Computed values

| Compound | Space group | System | Theory | Calculated minimum direct band gap [eV] |
|---|---|---|---|---|
| InAlSb2 | P-4m2 | +1% biaxial strain in the (001) plane | TPSSh | 1.123 |
| CdAl2SeTe3 | P1 | +3% uniaxial strain along [010], other dimensions held | HSE06 | 2.378 |